DFT-r2SCAN gives YNi (Cmcm, orthorhombic) a ρph(300 K) along the best-conducting direction (r2SCAN) of 18.94 micro-ohm cm, a r2SCAN electrical resistivity anisotropy ratio (max/min) of 2.42, a phonon-limited resistivity at 77 K from the Ziman formula (r2SCAN) of 4.73 micro-ohm cm, a temperature coefficient of the phonon-limited resistivity at 300 K in r2SCAN of 0.35 % per K, a τ_Drude (300 K, r2SCAN) of 10.5 fs and an unscreened plasma frequency ωp from the r²SCAN functional of 4.31 eV.
DFT-r2SCAN gives Pd4Cu3In (Im-3m, cubic) a ρph(300 K) along the best-conducting direction (r2SCAN) of 4.45 micro-ohm cm, a r2SCAN electrical resistivity anisotropy ratio (max/min) of 1, a phonon-limited resistivity at 77 K from the Ziman formula (r2SCAN) of 0.86 micro-ohm cm, a temperature coefficient of the phonon-limited resistivity at 300 K in r2SCAN of 0.349 % per K, a Drude relaxation time at 300 K of 50.7 fs and an unscreened plasma frequency ωp from the r²SCAN functional of 4.66 eV.
DFT-r2SCAN gives CaPdGa2 (Cmcm, orthorhombic) a ρph(300 K) along the best-conducting direction (r2SCAN) of 19.29 micro-ohm cm, a r2SCAN electrical resistivity anisotropy ratio (max/min) of 1.53, a phonon-limited resistivity at 77 K from the Ziman formula (r2SCAN) of 4.63 micro-ohm cm, a temperature coefficient of the phonon-limited resistivity at 300 K in r2SCAN of 0.348 % per K, a τ_Drude (300 K, r2SCAN) of 7.4 fs and an unscreened plasma frequency ωp from the r²SCAN functional of 5.32 eV.
DFT-r2SCAN gives Os2TiAl (Fm-3m, cubic) a ρph(300 K) along the best-conducting direction (r2SCAN) of 16.63 micro-ohm cm, a r2SCAN electrical resistivity anisotropy ratio (max/min) of 1, a phonon-limited resistivity at 77 K from the Ziman formula (r2SCAN) of 2.31 micro-ohm cm, a temperature coefficient of the phonon-limited resistivity at 300 K in r2SCAN of 0.37 % per K, a Drude relaxation time at 300 K of 12.8 fs and an unscreened plasma frequency ωp from the r²SCAN functional of 4.79 eV.
DFT-r2SCAN gives NaNb3B8 (P6/mmm) a ρph(300 K) along the best-conducting direction (r2SCAN) of 10.62 micro-ohm cm, a r2SCAN electrical resistivity anisotropy ratio (max/min) of 1.97, a phonon-limited resistivity at 77 K from the Ziman formula (r2SCAN) of 0.99 micro-ohm cm, a temperature coefficient of the phonon-limited resistivity at 300 K in r2SCAN of 0.492 % per K, a τ_Drude (300 K, r2SCAN) of 19.9 fs and an unscreened plasma frequency ωp from the r²SCAN functional of 3.94 eV.
DFT-r2SCAN gives Hf2O (P-3m1, trigonal) a ρph(300 K) along the best-conducting direction (r2SCAN) of 14.36 micro-ohm cm, a r2SCAN electrical resistivity anisotropy ratio (max/min) of 2.12, a phonon-limited resistivity at 77 K from the Ziman formula (r2SCAN) of 2.96 micro-ohm cm, a temperature coefficient of the phonon-limited resistivity at 300 K in r2SCAN of 0.38 % per K, a τ_Drude (300 K, r2SCAN) of 11.6 fs and an unscreened plasma frequency ωp from the r²SCAN functional of 4.36 eV.
DFT-r2SCAN predicts that BaAg6As2 (P4/mmm, tetragonal) has a ρph(300 K) along the best-conducting direction (r2SCAN) of 36.64 micro-ohm cm.
DFT-r2SCAN gives NiBe2Zn (Fm-3m, cubic) a ρph(300 K) along the best-conducting direction (r2SCAN) of 6.47 micro-ohm cm, a r2SCAN electrical resistivity anisotropy ratio (max/min) of 1, a phonon-limited resistivity at 77 K from the Ziman formula (r2SCAN) of 0.78 micro-ohm cm, a phonon-limited TCR at 300 K of 0.41 % per K, a τ_Drude (300 K, r2SCAN) of 10.8 fs and an unscreened plasma frequency ωp from the r²SCAN functional of 8.38 eV.
DFT-r2SCAN gives SrPd2Zn2 (I4/mmm, tetragonal) a ρph(300 K) along the best-conducting direction (r2SCAN) of 8.91 micro-ohm cm, a r2SCAN electrical resistivity anisotropy ratio (max/min) of 3.41, a phonon-limited resistivity at 77 K from the Ziman formula (r2SCAN) of 2.35 micro-ohm cm, a temperature coefficient of the phonon-limited resistivity at 300 K in r2SCAN of 0.347 % per K, a τ_Drude (300 K, r2SCAN) of 19.3 fs and an unscreened plasma frequency ωp from the r²SCAN functional of 4.66 eV.
DFT-r2SCAN gives LiCu2P2 (I4/mmm, tetragonal) a ρph(300 K) along the best-conducting direction (r2SCAN) of 8.52 micro-ohm cm.
DFT-r2SCAN gives Ni5Be2H2 (I4/mmm) a ρph(300 K) along the best-conducting direction (r2SCAN) of 5.36 micro-ohm cm, a r2SCAN electrical resistivity anisotropy ratio (max/min) of 2.07, a resistivity due to phonon scattering at 77 K, calculated with Ziman's formula of 0.58 micro-ohm cm, a temperature coefficient of the phonon-limited resistivity at 300 K in r2SCAN of 0.486 % per K, a τ_Drude (300 K, r2SCAN) of 32.7 fs and an unscreened plasma frequency ωp from the r²SCAN functional of 4.81 eV.
DFT-r2SCAN predicts that ThCoC2 (Amm2) has a ρph(300 K) along the best-conducting direction (r2SCAN) of 65.99 micro-ohm cm, a r2SCAN electrical resistivity anisotropy ratio (max/min) of 1.4, a phonon-limited resistivity at 77 K from the Ziman formula (r2SCAN) of 8.38 micro-ohm cm, a temperature coefficient of the phonon-limited resistivity at 300 K in r2SCAN of 0.42 % per K, a τ_Drude (300 K, r2SCAN) of 7.0 fs and an unscreened plasma frequency ωp from the r²SCAN functional of 3.03 eV.
DFT-r2SCAN predicts that Ta2MoRe (Fm-3m, cubic) has a ρph(300 K) along the best-conducting direction (r2SCAN) of 4.52 micro-ohm cm, a r2SCAN electrical resistivity anisotropy ratio (max/min) of 1, a phonon-limited resistivity at 77 K from the Ziman formula (r2SCAN) of 0.58 micro-ohm cm, a temperature coefficient of the phonon-limited resistivity at 300 K in r2SCAN of 0.372 % per K, a τ_Drude (300 K, r2SCAN) of 21.5 fs and an unscreened plasma frequency ωp from the r²SCAN functional of 7.09 eV.
DFT-r2SCAN gives ThCr2Si2-type BaRu2As2 (I4/mmm) a ρph(300 K) along the best-conducting direction (r2SCAN) of 24.89 micro-ohm cm, a r2SCAN electrical resistivity anisotropy ratio (max/min) of 1.63, a phonon-limited resistivity at 77 K from the Ziman formula (r2SCAN) of 4.89 micro-ohm cm, a temperature coefficient of the phonon-limited resistivity at 300 K in r2SCAN of 0.36 % per K, a τ_Drude (300 K, r2SCAN) of 19.3 fs and an unscreened plasma frequency ωp from the r²SCAN functional of 2.98 eV.
DFT-r2SCAN predicts that Sc2AsS (R-3m) has a ρph(300 K) along the best-conducting direction (r2SCAN) of 17.45 micro-ohm cm, a r2SCAN electrical resistivity anisotropy ratio (max/min) of 1.11, a phonon-limited resistivity at 77 K from the Ziman formula (r2SCAN) of 1.97 micro-ohm cm, a temperature coefficient of the phonon-limited resistivity at 300 K in r2SCAN of 0.384 % per K, a τ_Drude (300 K, r2SCAN) of 10.8 fs and an unscreened plasma frequency ωp from the r²SCAN functional of 4.93 eV.
DFT-r2SCAN predicts that LaPo (Fm-3m) has a ρph(300 K) along the best-conducting direction (r2SCAN) of 42.25 micro-ohm cm, a r2SCAN electrical resistivity anisotropy ratio (max/min) of 1, a resistivity due to phonon scattering at 77 K, calculated with Ziman's formula of 9.81 micro-ohm cm, a temperature coefficient of the phonon-limited resistivity at 300 K in r2SCAN of 0.34 % per K, a τ_Drude (300 K, r2SCAN) of 5.4 fs and an unscreened plasma frequency ωp from the r²SCAN functional of 4.63 eV.